First-principles data

| compound | symmetry | functional | reciprocal of the direction-averaged inverse hole effective mass [m_0] |
|---|---|---|---|
| InAl5P6 | C222, no. 21 | DFT-r2SCAN | 0.354 |